Calculated properties

According to DFT (PBE), B4CeO12Sc3 in No. 155 has a mass per unit volume of 3.74 g/cm³, an E_hull (compound itself excluded from the hull) of -9 meV per atom and a cohesive energy Ec of 6.97 eV atom⁻¹.